Simulation summary

Mg3PdIn (C2/m), (110) surface, 8.3 Å film by DFT (r2SCAN) → specific surface energy 0.9 J/m^2
CaCuAs(112̄0) surface (P6̄m2), 10.2 Å thin film by DFT (r2SCAN) → specific surface energy 1.1 J/m^2
Mg₅TiIr₆(001) surface (Immm), 19.5 Å thin film by PET-OMAD-S (machine-learned potential) → specific surface energy 1.8 J/m^2
MgHfPtPd(110) surface (F4̄3m), 9.1 Å thin film by DFT (PBEsol) → specific surface energy 1.5 J/m^2
Rb₂ZrCl₄Br₂(010) surface (C2/m), 10.9 Å thin film by PET-OMAD-S+D3(BJ) (machine-learned potential) (remark: doubtful) → specific surface energy 0.2 J/m^2
BaSn₂Te₃(101̄0) surface (P3̄m1), 15.9 Å thin film by optB88-vdW (remark: doubtful: it includes the strain energy of another functional's geometry) → specific surface energy 0.5 J/m^2
Sr₂Pd₂Ag(100) surface (P4/mbm), 18.5 Å thin film by hybrid DFT (HSE06) (remark: doubtful: it includes the strain energy of another functional's geometry) → specific surface energy 0.7 J/m^2
vacancy-ordered double perovskite Cs₂SnBr₆(111) surface, 12.5 Å thin film by DFT (LDA) (remark: doubtful: it includes the strain energy of another functional's geometry) → specific surface energy 0.1 J/m^2
Ba₅SnS₆(010) surface (C2/m), 6.6 Å thin film by DFT (LDA) (remark: doubtful: it includes the strain energy of another functional's geometry) → specific surface energy 0.9 J/m^2
Fe4CoGa2 (R-3m), (0001) surface, 17.4 Å film by PET-OMat-S (machine-learned potential) → specific surface energy 2.5 J/m^2
VSn₂(101) surface (I4/mcm), 6.2 Å thin film by SevenNet-0 (machine-learned potential) → specific surface energy 1.0 J/m^2
BaMg₂AuSi(100) surface (I4mm), 6.8 Å thin film by hybrid DFT (HSE06) (remark: doubtful: it includes the strain energy of another functional's geometry) → specific surface energy 0.9 J/m^2
Ba₂InO₃F(100) surface (P4/nmm), 10.4 Å thin film by optPBE-vdW (remark: doubtful: it includes the strain energy of another functional's geometry) → specific surface energy 0.8 J/m^2
Hg₂SeTe(100) surface (Pmn2₁), 9.0 Å thin film by PET-OMAD-S+D3(BJ) (machine-learned potential) → specific surface energy 0.4 J/m^2
Ag₄Al₅(100) surface (P1̄), 16.1 Å thin film by r²SCAN+SOC (remark: doubtful: it includes the strain energy of another functional's geometry) → specific surface energy 1.0 J/m^2
Ti₂TaZn(110) surface (P4/mmm), 6.8 Å thin film by AM05 (remark: doubtful: it includes the strain energy of another functional's geometry) → specific surface energy 2.3 J/m^2
YRh₂Zn₂(100) surface (P4/mbm), 18.0 Å thin film by rev-vdW-DF2 (remark: doubtful: it includes the strain energy of another functional's geometry) → specific surface energy 1.9 J/m^2
In₃GaNAs₃(010) surface (Cm), 4.0 Å thin film by hybrid DFT (HSE06) (remark: doubtful: it includes the strain energy of another functional's geometry) → specific surface energy 0.3 J/m^2
Ti₂ZnN(001) surface (Cmcm), 8.3 Å thin film by rVV10 (remark: doubtful: it includes the strain energy of another functional's geometry) → specific surface energy 1.8 J/m^2
Sc₆RuCo(100) surface (I4/mmm), 4.4 Å thin film by DFT (PBEsol) → specific surface energy 1.3 J/m^2
Mg2Ni3In (P63/mmc), (11-20) surface, 7.6 Å film by MACE-MPA-0 (machine-learned potential) → specific surface energy 1.2 J/m^2
Cu₂GeO₃(010) surface (Cc), 10.6 Å thin film by DFT (r2SCAN) → specific surface energy 0.7 J/m^2
PdPS(001) surface (P2₁3), 5.8 Å thin film by PET-OMat-S (machine-learned potential) → specific surface energy 0.3 J/m^2
FrSnAs(101̄0) surface (P6₃mc), 3.7 Å thin film by r²SCAN+rVV10+SOC (remark: doubtful: it includes the strain energy of another functional's geometry) → specific surface energy 0.4 J/m^2
YWN₃(001) surface (C2/c), 5.8 Å thin film by TM (remark: doubtful: it includes the strain energy of another functional's geometry) → specific surface energy 1.4 J/m^2
TiMo(010) surface (Pmmn), 6.7 Å thin film by PET-OMat-S (machine-learned potential) → specific surface energy 2.1 J/m^2
VRh₃(0001) surface (P6₃/mmc), 6.4 Å thin film by HSE12 (remark: doubtful: it includes the strain energy of another functional's geometry) → specific surface energy 2.6 J/m^2
PdAu2Al6 (Immm), (100) surface, 4.2 Å film by DFT (LDA) (remark: doubtful: it includes the strain energy of another functional's geometry) → specific surface energy 1.4 J/m^2
Ag₃Cu₇(110) surface (P4/mmm), 4.0 Å thin film by hybrid DFT (HSE06) (remark: doubtful: it includes the strain energy of another functional's geometry) → specific surface energy 1.1 J/m^2
Pt₂Ag(112̄0) surface (P3̄m1), 12.4 Å thin film by DFT (PBEsol) → specific surface energy 2.0 J/m^2
SrCaGa2 (Amm2), (110) surface, 9.1 Å film by hybrid DFT (HSE06) (remark: doubtful: it includes the strain energy of another functional's geometry) → specific surface energy 0.7 J/m^2
RbLiSe(100) surface (P4/nmm), 16.0 Å thin film by PET-MAD-S 1.6 (machine-learned potential) → specific surface energy 0.4 J/m^2